Calculated properties

4Hc-TaSe$_2$, carbon at the selenium position ($\mathrm{C_{Se}}$) (site 1 of 4), on 1 of 24 sublattice sites
functional: r2SCAN+D3(BJ)
energy of substitution: 2.7 eV